Calculated properties

With LDA on r2SCAN+rVV10 geometries, we obtain for a slab model of the antipolar orthorhombic Pbca ZrO2 (010) surface (free-standing, 2 cation layers) (indexed on a 10.1 × 5.3 × 5.1 Å cell, bare) (remark: not checked against measurements; the film left that phase as it relaxed, and what it became depends on the search) an excess energy per surface area (mean of both faces, relative to the crystal) of 1.397 J/m², an energy relative to the bulk monoclinic (P21/c) phase of 1142.4 meV per cation and a magnitude of the difference between its faces' vacuum levels of 0.00 eV.
Calculations on a freestanding Hf0.5Zr0.5O2 membrane with (001) faces and 6 cation layers, derived from the polar oIII polymorph (Pca2_1) (polar axis c, Hf and Zr in alternate planes, at +3% biaxial strain, bare, faces named by its polarization as cut) with r2SCAN+rVV10 (remark: not checked against measurements; the film left that phase as it relaxed, and what it became depends on the search) yield an excess energy per surface area (mean of both faces, relative to the equally strained crystal) of 1.652 J/m², an energy relative to the bulk monoclinic (P21/c) phase without strain of 602.4 meV per cation and a vacuum level at the polarization's positive face minus that at its negative face of 0.00 eV.
Calculations on a freestanding HfO2 membrane with (001) faces and 8 cation layers, derived from the polar oIII polymorph (Pca2_1) (polar axis c, with 2 × (O replaced by 2 F) on each face per 26 Å² cell, faces named by its polarization as cut) with PBEsol on r2SCAN+rVV10 geometries (remark: not checked against measurements; the film left that phase as it relaxed, and what it became depends on the search) yield an excess energy per surface area (mean of both faces, relative to the crystal and free HF and H2O at 0 K) of -1.403 J/m², an energy relative to the bulk monoclinic (P21/c) phase and free HF and H2O at 0 K of -226.7 meV per cation and a vacuum level at the polarization's positive face minus that at its negative face of 0.00 eV.